Calculated properties

Calculations on hexagonal platinum monoboride [#194] with SOGGA (remark: without LO-TO splitting) yield a top zone-centre optical mode of 675 1/cm.